Calculated properties

Within r2SCAN meta-GGA, O in an interstitial position in zinc blende InP (No. 216) (charge 0, C1 but nearly Cs symmetry, local vibrational mode: the highest of 5 found about its light atoms, mainly a stretch of P-O) (remark: the defect has a further local mode, which wasn't calculated) is found to have a mode kinetic energy fraction on the defect O of 0.74, a mode KE fraction on one P (1.58 Å from defect O) of 0.25 and an angle of the mode eigenvector to a ⟨111⟩ axis at the defect's oxygen atom of 11 deg. The band of the antisymmetric C-H stretch of CH3 bonded to Si (6 modes per cell) at the reacting site after the step SiMe3(NMe2) → SiMe3* + NMe2* on bare Ag(111) (1.2 nm² cell) was studied in r²SCAN+rVV10 (remark: not checked against measurements; the product may have lower forms), where its I_IR per cell (E ⊥ surface) equals 21 km/mol. The etch step NF3(g) → 3 F (each on 1 Ga) + N (on 1 N), which frees N2, with the surface's Ga-N formed, and Ga-N and Ga-N parted (NF3 breaking its N-F bond) on bare (10-10)-oriented GaN substrate (cell area 0.99 nm²) was studied in r²SCAN+rVV10, where its computed electronic gap of the starting thin slab model, counting surface states equals 1.92 eV, its computed E_g of the thin slab at the TS, surface states included equals 0.74 eV and its computed electronic gap of the thin slab model with surface-bound products, counting surface states equals 1.71 eV. Within r2SCAN meta-GGA, an H atom (of a hydroxyl; nearest O at 0.980 and 2.00 Å; its O has Zn at 1.98 Å (which has 4 O), In at 2.23 Å (6 O)) at interstitial H (charge -1; as a hydroxyl; nearest metals Zn at 2.4 Å, Zn at 2.5 Å, In at 2.7 Å, In at 3.0 Å and Zn at 3.1 Å) in amorphous In-Ga-Zn oxide (In:Ga:Zn = 5:1:3) (remark: such values missed their lab check, which had only other elements; a learned potential made the glass; it may ionize in a larger cell; metals trap two of the electrons, and in HSE06 such forms are almost never as stable as charge +1) is found to have a ²H NMR quadrupolar coupling parameter C_Q of 0.250 MHz and a quadrupolar asymmetry of 0.03. Within r²SCAN ΔSCF on r²SCAN+rVV10 geometries, an F atom (bonded to Si, and to Hf of the surface; F-Si 1.68 Å, F-surface Hf 2.32 Å) of intact adsorbed SiF4 on clean (-111)-oriented monoclinic HfO2 surface (θ = 0.76 nm⁻²) (remark: not checked against measurements; at best metastable, as a reacted form is lower) is found to have a F 1s binding energy minus that of F bonded to Si in gaseous SiF4 of -2.49 eV, an initial-state component of the F 1s binding energy shift with respect to F bound to Si in gaseous SiF4 of -0.39 eV and a F 1s core-level shift minus its initial-state part, relative to F bonded to Si in gas-phase SiF4 of -2.10 eV. Within rev-vdW-DF2, N2H4 adsorbed on Ir(111) precovered with 1.9 acac per nm² (1.61 nm² cell, acac: acetylacetonate) (remark: this method missed its lab check on clean surfaces; the clean surface's cell may differ in width) is found to have a ΔE_ads relative to the clean surface (positive = weaker adsorption) of 0.13 eV. Within r²SCAN on HSE06 geometries, a Zr dopant on an Al site adjacent to an O dopant on a N site in wurtzite AlN (charge -1, spin 1/2, about Cs symmetry, nucleus: Al with 4 N at 1.87 to 1.89 Å, 2.95 Å from the atom with the most spin, mean of 2 alike) (remark: the sign means little, as η is near 1) is found to have a quadrupole coupling constant C_Q(²⁷Al) of 2.39 MHz. Within DFT-LDA, AbA AbA MoSSe bilayer, upper layer S-Mo-Se and lower layer Se-Mo-S (bottom to top) (8 GPa pressure applied perpendicular to the layers, first letter is the lowest site, anion sites in capitals) (remark: not checked against measurements) is found to have a relative stacking enthalpy (AbA BcB set to zero) of 371.32 meV per unit cell and a van der Waals gap (distance between facing atomic planes) of 3.060 Å. An Y dopant on a Zr site adjacent to a F dopant on an O site in monoclinic ZrO2 (charge +1, spin 1/2, on the O site with 3 Zr at a mean 2.09 Å, about C1 symmetry, nucleus: Zr with 7 O at 2.07 to 2.19 Å, 2.16 Å from the atom with the most spin) was studied in DD-PBE0 on HSE06 geometries (remark: the isotropic part is numerically unsure by about 3 MHz; the isotropic part lacks core polarization), where its a_iso(⁹¹Zr) equals 10.2 MHz. The reaction O-SiH2(SiH3)* + H2O → O-SiH2(OH)* + SiH4 (co-reactant's ligand exchange; following O-H* + Si3H8 → O-SiH2(SiH3)* + SiH4; the grafted Si is bonded to one O of the surface) on α-cristobalite SiO2(101) at a hydroxyl coverage of 4.9 nm⁻² (one OH per silanol Si) (cell area 1.63 nm²) was studied in HSE06-D3(BJ)//r²SCAN+rVV10 with a CCSD(T) cluster correction (remark: not checked against measurements), where its initial-state adsorption energy ΔE_ads (negative if energetically favourable) equals -0.70 eV, its energy of reaction ΔE_r (reactants and products both separated) equals -1.46 eV, its energy of the adsorbed products relative to the separated reactants, prior to desorption equals -1.75 eV and its energy cost of releasing the product molecule from the surface into the gas phase equals 0.29 eV. Within ωB97X-D3(BJ), the transition state of the gas-phase silylation Pt(CH3)2(cod) + SiHCl3 → Pt(SiCl3)(CH3)(cod) + CH4 (singlet path, step 1 of 2; cod: 1,5-cyclooctadiene) is found to have a r_Pt–C (bond cleaved in the reaction) of 2.07 Å, a Pt–C Mayer BO (bond cleaved in the reaction) of 0.96, a r_H–Si (bond cleaved in the reaction) of 1.54 Å, a H–Si Mayer BO (bond cleaved in the reaction) of 0.76, a Pt–Si distance (bond formed in the reaction) of 2.75 Å and a bond order (Mayer) of the Pt–Si bond formed on going from reactants to products of 0.27. the reaction AlI3* → AlI2* + I* on Al-terminated θ-CuAl2(001) precovered with 15.7 Al per nm² (supercell area of 1.46 nm²) was studied in rev-vdW-DF2 (remark: this method missed its lab check on clean surfaces' barriers), where its TS energy vs. gas-phase reactant equals -1.83 eV. Within r²SCAN on HSE06 geometries, Pt on Si's site next to interstitial Li in diamond cubic Si (Fd-3m) (charge 0, spin 1/2, about C1 symmetry, nucleus: Si with 1 Pt at 2.35 Å, 3 Si at 2.35 to 2.39 Å and 1 Li at 2.66 Å, 2.35 Å from the atom with the most spin) (remark: the ground state is unsure) is found to have a ∫(ρ↑ − ρ↓) dV over the atom's Voronoi cell of 0.134 electrons. Within rev-vdW-DF2, O at a subsurface interstitial position under TiN(100) (4 O adatoms per cell (5.6 nm⁻²), the most weakly bound one moved to its preferred site between 2.15 and 4.3 Å deep while the rest remain adsorbed) (remark: metastable, as a structure with a displaced host atom lies over 1 eV lower) is found to have an O z-coordinate relative to the top atoms of the clean slab (positive towards vacuum) of -3.09 Å, a d_min(O–Ti) of 1.92 Å, a d_min(O–N) of 2.16 Å, a shortest distance from this oxygen atom to another oxygen atom of the layer of 6.31 Å and a Bader net atomic charge Q(O) of -1.09 e. Within HSE06 on r²SCAN geometries, an O atom (bonded to 3 Ga; 3.85 Å from the defect) at interstitial H (charge -1; as a hydroxyl; nearest metals Ga at 2.4 Å, Ga at 2.5 Å, Ga at 2.5 Å, Ga at 2.7 Å and Ga at 2.8 Å) in amorphous indium-gallium oxide (1:5 In:Ga) (remark: such values missed their lab check; a learned potential made the glass; metals trap two of the electrons, and in HSE06 such forms are almost never as stable as charge +1) is found to have a nuclear quadrupole coupling constant C_Q of ¹⁷O of 5.37 MHz. Within rev-vdW-DF2, Al–Cl bond cleavage in surface-bound Al(CH3CH(CH2)CH3)2Cl, giving adsorbed Al(CH3CH(CH2)CH3)2 and adsorbed Cl, on Al/Cu-terminated η2-CuAl(001) (lattice axes b < c < a) (remark: this method missed its lab check) is found to have an activation barrier relative to the adsorbed reactant of 0.50 eV and a TS energy vs. gas-phase reactant of -1.46 eV.